Calculated properties

Crystal; Space group; Case; Method; net spin moment [μB per atom]
tetragonal RbYCr2O6; P4/mmm; AFM stacking of FM (110) layers; hybrid DFT (HSE06); 0.00